Simulation summary

Formula & Space group & Case & Theory & Remark & Result \\
\hline
PdPtB & P2/m & (001)-plane biaxial strain: +1.5% & r²SCAN+SOC & - & mean density of states in a window of roughly ±0.2 eV centred on E$_F$ 0.275 states/eV per atom \\
V$_4$GaSi & P4/mmm & - & DFT (LDA) & - & mean density of states in a window of roughly ±0.2 eV centred on E$_F$ 0.757 states/eV per atom \\
Ta$_3$Cr$_2$ & I4/mmm & (001)-plane biaxial strain: +3.6%, cell clamped out of plane & DFT-PBEsol & - & mean density of states in a window of roughly ±0.2 eV centred on E$_F$ 1.210 states/eV per atom; strain energy 57.50 meV atom⁻¹; direction-averaged in-plane stress σ$_{ip}$ (positive for tension) 15.80 GPa \\
Zr2V2B3 & C2/m & - & N12 & - & mean density of states in a window of roughly ±0.2 eV centred on E$_F$ 0.682 states/eV per atom \\
Hf$_6$GaN & R$\bar{3}$ & - & DFT-HSE06 & - & mean density of states in a window of roughly ±0.2 eV centred on E$_F$ 0.486 states/eV per atom \\
Ti$_5$In$_4$Ga & P4/mmm & uniaxial strain ∥ [110]: +3%, transverse dimensions constant & DFT-r2SCAN & - & mean density of states in a window of roughly ±0.2 eV centred on E$_F$ 0.747 states/eV per atom; uniaxial stress (+ tensile, − compressive) 4.833 GPa \\
LiGa$_3$ & Cmmm & - & DFT-r2SCAN & - & mean density of states in a window of roughly ±0.2 eV centred on E$_F$ 0.324 states/eV per atom; avg. Fermi velocity v$_F$ 11.94 10⁵ m/s \\
BaCuTeO$_6$ & P312 & - & PBEsol+SOC & - & mean density of states in a window of roughly ±0.2 eV centred on E$_F$ 0.556 states/eV per atom \\
TiMoCo$_6$ & P$\bar{6}$m2 & at 16 gigapascals & DFT-r2SCAN & - & mean density of states in a window of roughly ±0.2 eV centred on E$_F$ 0.738 states/eV per atom \\
Ir$_3$Co$_4$Pt & P4mm & - & DFT-PBEsol & - & mean density of states in a window of roughly ±0.2 eV centred on E$_F$ 1.300 states/eV per atom; spin polarization around the Fermi energy -14.48 %; maximum spin magnetic moment on a single atom 1.672 Bohr magnetons; orbital contribution to the magnetic moment of the most magnetic element 0.057 Bohr magnetons \\
Hg$_2$Pt$_2$Ga & Immm & - & DFT-PBEsol & - & mean density of states in a window of roughly ±0.2 eV centred on E$_F$ 0.350 states/eV per atom \\
YHf$_2$Al$_4$ & I4/mmm & (001)-plane biaxial strain: +1.6% & BEEF-vdW & doubtful: the average over energy may be far from the value at the Fermi level itself, and can even change the other way & mean density of states in a window of roughly ±0.2 eV centred on E$_F$ 0.826 states/eV per atom \\